With r2SCAN, we obtain for rhombohedral scandium indium bismuth oxide (ScInBi2O6) (R3, No. 146) a hole mass (harmonic mean over directions) of 3.227 m_e.
With PBE+D3(BJ), we obtain for orthorhombic aluminum oxychloride (AlOCl) (Pmmn, No. 59) a bulk modulus of 49 GPa.
Calculations on NaMgF3 (Pnma) with PBEsol (remark: without LO-TO splitting) yield a highest zone-center phonon of 485 cm-1.
With SCAN, we obtain for hexagonal manganese molybdenum phosphide (MnMoP2) (P-6m2, No. 187) (under 3 GPa pressure) a magnetic moment of 0.00 μB/atom.
Calculations on NaMgBO3 (C2/c) (+1% uniaxial strain along [100]) with GLLB-SC yield an electron effective mass of 0.52 m_e.
With r2SCAN, we obtain for a free-standing 2D crystal of indium monotelluride (InTe) (in the InSe lattice) an ionization potential of 5.25 eV.
With PET-OMAD-S (machine-learned potential), we obtain for Hf2ZrTiSi4 (Pm) a shear modulus (Hill average) of 89.42 GPa, a Young's modulus (Hill average) of 221.9 GPa, a Poisson's ratio (Hill average) of 0.241, a longitudinal speed of sound in a polycrystal of 5.826 km/s, a transverse speed of sound in a polycrystal of 3.404 km/s and an elastic Debye temperature of 442.7 K.
With PBE, we obtain for zinc oxide (ZnO) (ε_[11-20] = -0.5%, uniaxial) an energy relative to the unstrained cell of 0.118 meV/atom and a uniaxial stress, positive in tension of -0.579 GPa.
With PBEsol, we obtain for a free-standing 2D crystal of ordered SnS1.5Se0.5 (remark: doubtful) an ionization potential of 6.79 eV.
Calculations on monoclinic ordered Ga0.5Al0.5As (Cm, No. 8) (ε_[100] = -0.8%, uniaxial) with PBEsol yield a hole mass (harmonic mean over directions) of 0.158 m_e, an energy relative to the unstrained cell of 0.566 meV/atom and a uniaxial stress, positive in tension of -0.975 GPa.
Calculations on monoclinic PbCs2GeO4 (C2, No. 5) with LDA (remark: doubtful) yield a hole mass (harmonic mean over directions) of 3.896 m_e.
With PBEsol, we obtain for a free-standing 2D crystal of WSeTe (both in-plane lattice constants changed by +1.5%) (remark: doubtful) an ionization potential of 4.73 eV.
With MS2, we obtain for orthorhombic sodium chromium oxide (NaCr2O4) (Imma, No. 74) (remark: not the ground state; doubtful: the average over energy may be far from the value at the Fermi level itself, and can even change the other way) a density of states within about 0.4 eV of the Fermi level of 0.524 states/eV per atom.
With PBE, we obtain for cubic intermetallic Cu4SnIn (F-43m, No. 216) (under 8 GPa pressure) (remark: doubtful) a density of states within about 0.2 eV of the Fermi level of 0.234 states/eV per atom.
With PBE, we obtain for monoclinic indium gallium aluminum nitride (InGa3Al2N6) (Cm, No. 8) (+1.5% (001) biaxial strain, out-of-plane dimension fixed) a hole mass (harmonic mean over directions) of 0.547 m_e, an energy relative to the unstrained cell of 6.615 meV/atom and a mean in-plane stress, positive in tension of 5.852 GPa.
With PBE, we obtain for L12 Pt3Pd (+2.4% shear, axes [110] and [001]) (remark: doubtful) a mean Fermi velocity of 2.773 10⁵ m/s.
Calculations on InGa2Sb3 (Imm2) (-2% biaxial strain in the (001) plane) with PBE+D3(BJ) yield an energy relative to the unstrained cell of 5.901 meV/atom and a mean in-plane stress, positive in tension of -1.513 GPa.
With CHGNet 0.3.0 (machine-learned potential), we obtain for YVO3 (Imma) (-1% uniaxial strain along [010]) an energy relative to the unstrained cell of 0.400 meV/atom and a uniaxial stress, positive in tension of -1.037 GPa.
Calculations on Sr4GeBr4 (P-43m) with LDA yield a lowest optical phonon at the zone centre (negative if imaginary) of 38.36 cm⁻¹.
Calculations on orthorhombic ordered Mg0.5Zn0.5O (Pmn21, No. 31) (ε_[010] = -2%, uniaxial) with revPBE+D3 yield a lowest optical phonon at the zone centre (negative if imaginary) of 87.04 cm⁻¹.
Calculations on rhombohedral nickel zinc oxide (NiZnO2) (R-3m, No. 166) with rev-vdW-DF2 yield a density of states within about 0.2 eV of the Fermi level of 0.480 states/eV per atom, a spin polarisation near the Fermi level of -49.17 % and a largest spin moment on one atom of 1.253 μB.
Calculations on tetragonal lithium iron fluoride (LiFeF4) (I41/amd, No. 141) with PBE+U (remark: not the ground state) yield a volume of 11.6 Å³/atom.
With PBEsol, we obtain for orthorhombic ordered WGe0.5Si1.5 (Cmmm, No. 65) (uniaxial ε_[100] = -3%, ε⊥ = 0) a density of states within about 0.4 eV of the Fermi level of 0.168 states/eV per atom, an energy relative to the unstrained cell of 17.04 meV/atom and a uniaxial stress, positive in tension of -13.71 GPa.
With PBE, we obtain for orthorhombic zirconium nickel zinc germanide (Zr2Ni2ZnGe) (Amm2, No. 38) (ε_[010] = +2%, uniaxial) a magnetic moment of 0.15 μB/atom.